crystal  space group  functional  average Bader volume per K atom [Å3]  average Bader volume per Nb atom [Å3]  average Bader volume per P atom [Å3]  average Bader volume per O atom [Å3]
monoclinic KNbO(P2O7)  P21/c  r²SCAN  20.8  9.3  2.9  17.0